We ran r²SCAN on a C vacancy near the SiO<sub>2</sub>/4H-SiC interface, with SiO<sub>2</sub> on both polar faces (C-terminated (000-1) 4H-SiC/SiO<sub>2</sub> interface 2, site 0.6 Å from it on the 4H-SiC side, bonded to 4 Si) (remark: one site in one model; the same calculation in HSE06 missed its lab check) and found that its disproportionation energy U_eff for 2 D^q → D^(q+1) + D^(q−1), q = -1 is 0.31 eV.
When S at the Cu(111)/TaN(0001) coincidence interface with N-terminated WC-type TaN (one impurity atom per 0.66 nm², near-coincidence match of 4:3 surface cells, in-plane rotation 30°, misfit accommodated by straining TaN -0.6% and -0.6%) is calculated with GGA-PBEsol (remark: the same calculation in r2SCAN missed its lab check; an idealized interface, with no sites tried inside the TaN; the fracture surfaces are metastable), the ΔW<sub>sep</sub> per solute atom (Rice-Wang), solute on the TaN fracture surface, negative for embrittlement is -1.47 eV.